We ran r2SCAN+rVV10 on a free-standing (-111) slab of monoclinic (P21/c) HfO2 with 8 cation layers (bare) (remark: not checked against measurements) and found that its surface formation energy (mean of both faces) is 1.50 J m⁻², its relative energy with the bulk monoclinic (P21/c) phase set to zero is 255.6 meV per cation and its size of the vacuum-level shift from one face to the other is 0.00 eV.
We ran r2SCAN on r2SCAN+rVV10 geometries on an unsupported 8-cation-layer (110) slab cleaved from ferroelectric o-ZrO2 (Pca21) (polar axis c, at -1.5% biaxial strain, bare) (remark: not checked against measurements) and found that its surface formation energy (mean of both faces, relative to the equally strained crystal) is 1.73 J m⁻², its energy relative to the unstrained bulk monoclinic (P21/c) phase is 563.8 meV per cation, its total energy of the uncleaved crystal at matching strain relative to that of undeformed monoclinic bulk (space group P21/c) is 77.1 meV per cation and its size of the vacuum-level shift from one face to the other is 0.00 eV.
When an unsupported 6-cation-layer (010) slab cleaved from ferroelectric o-Hf0.5Zr0.5O2 (Pca21) (polar axis c, Hf and Zr in alternate planes, with 1 NH3 taken up on each face per 27 Å² cell) is calculated with r2SCAN on r2SCAN+rVV10 geometries (remark: not checked against measurements), the surface formation energy (mean of both faces, relative to the crystal and free NH3 at 0 K) is 1.04 J m⁻², the relative energy (references: bulk monoclinic P21/c and free NH3, 0 K) is 342.7 meV per cation, the polymorph energy of the bulk from which the slab was cut, measured from the monoclinic (P21/c) bulk is 54.6 meV per cation and the adsorption energy per NH3 relative to the bare film (negative if favorable) is -1.523 eV.